First-principles data

a-InGaZnO (In:Ga:Zn = 3:1:1), metal with a share of the trapped electrons at an O vacancy holding one H (charge -1; with two electrons trapped on metals) by r²SCAN ΔSCF (remark: not checked against measurements; a learned potential made the glass; without the cell's charged background, about 0.2 eV higher per unit of positive charge; most sites may ionize in a larger cell; some sites include a lasting rearrangement of the glass; most sites are probably less stable than at charge +1) → core-level Zn 2p binding-energy shift (relative to its element's mean in the defect-free film, mean over 5 sites where that is Zn) 0.06 eV, core-level Zn 2p binding-energy shift (relative to its element's mean in the defect-free film, lowest of 5 sites where that is Zn) -0.09 eV, core-level Zn 2p binding-energy shift (relative to its element's mean in the defect-free film, highest of 5 sites where that is Zn) 0.27 eV
Nb3Al [Pm-3n], free-standing 0.42 nm diameter [100] nanowire, 4 atoms per repeat, as AlNb3 by PBEsol on rescaled r²SCAN geometries (remark: not checked against measurements) → excess energy over the bulk crystal (0 K) 2.826 eV/atom, excess energy per nominal surface area (0 K) 2.71 J/m²
monolayer of MoS2, one impact of a neutral 25 eV Kr atom, incident along the normal, on a line that passes 1.44 Å from S at the top and 1.89 Å from S at the top, slab at 0 K, depths below the host's highest atom, negative above it by r²SCAN molecular dynamics (remark: one trajectory, not a mean) → kinetic energy of the slab (at 95 fs) 4.78 eV, kinetic energy of the slab (at 167.2 fs) 6.27 eV, kinetic energy of the slab (at 186 fs) 6.19 eV, kinetic energy of the slab (at 201.9 fs) 7.97 eV, kinetic energy of the slab (at 231.7 fs) 9.08 eV, kinetic energy of the slab (at 272.4 fs) 8.17 eV
gas-phase ion-pair formation e⁻ + TiCl3(dmp) → TiCl3⁻ + dmp⁺ (rearranged) + e⁻, dmp: 3-dimethylaminopropyl by PBE0-D3(BJ)//ωB97X-D3(BJ) (remark: not checked against measurements) → thermochemical threshold energy at 0 K 5.67 eV